DFT results

When Cu3O2F2 (space group P21/c) is calculated with PBEsol (remark: doubtful: the run may have ended in a false, metastable or unconverged electronic or spin state), the largest atomic spin magnetic moment is 0.457 Bohr magnetons.
When a S$_{\mathrm{N}}$ center (site 7 of 7) in rhombohedral N$_7$V$_3$Zr$_4$ (space group #160) (4.76% S doping) is calculated with r2SCAN+rVV10, the largest atomic spin magnetic moment is 1.758 Bohr magnetons.
When monoclinic CFeNa$_3$O$_7$Si (space group #11) is calculated with HISS (remark: not the ground state), the largest atomic spin magnetic moment is 4.189 Bohr magnetons.
When the (100) facet of tetragonal B$_2$CaCo$_2$N (space group #139) (6.9 Å thick) is calculated with HSE12s, the largest atomic spin magnetic moment is 1.883 Bohr magnetons.
We ran mBEEF on rhombohedral IrO$_6$Sr$_3$ (space group #148) (remark: not the ground state) and found that its largest atomic spin magnetic moment is 1.600 Bohr magnetons.
When the (100) surface of LaCoNiP2 (space group I-4m2) (5.7 Å film) is calculated with r2SCAN+rVV10 (remark: doubtful), the largest atomic spin magnetic moment is 0.378 Bohr magnetons.
When rhombohedral Cl$_6$HgMnRb$_2$ (space group #148) is calculated with PBEsol (remark: not the ground state), the largest atomic spin magnetic moment is 4.304 Bohr magnetons.
We ran r2SCAN+rVV10 on the (10$\bar{1}$0) facet of trigonal FeKMo$_2$O$_8$ (space group #164) (9.8 Å thick) and found that its largest atomic spin magnetic moment is 2.879 Bohr magnetons.
When the (11$\bar{2}$0) facet of rhombohedral nickel trifluoride (space group #148) (12.0 Å thick) is calculated with vdW-DF, the largest atomic spin magnetic moment is 0.885 Bohr magnetons.
We ran HSEsol on orthorhombic GdLiO$_2$ (space group #62) and found that its largest atomic spin magnetic moment is 6.849 Bohr magnetons.
We ran r2SCAN on triclinic F$_2$MgMn$_2$O$_8$P$_2$ (space group #1) and found that its largest atomic spin magnetic moment is 3.455 Bohr magnetons.
We ran HSE12 on rhombohedral Hf$_3$N$_8$VZr$_4$ (space group #166) and found that its largest atomic spin magnetic moment is 2.166 Bohr magnetons.
When trigonal CdCuO$_4$Zn$_2$ (space group #156) is calculated with HSE06, the largest atomic spin magnetic moment is 0.632 Bohr magnetons.
We ran r2SCAN+rVV10 on the (001) surface of ZnVO3 (space group P-1) (10.0 Å film) and found that its largest atomic spin magnetic moment is 0.802 Bohr magnetons.
When rhombohedral Ba$_2$O$_6$RuSr (space group #148) is calculated with HSE06 (remark: not the ground state), the largest atomic spin magnetic moment is 1.225 Bohr magnetons.
We ran SCAN+rVV10 on monoclinic copper(II) hexafluorozirconate (space group #12) and found that its largest atomic spin magnetic moment is 0.838 Bohr magnetons.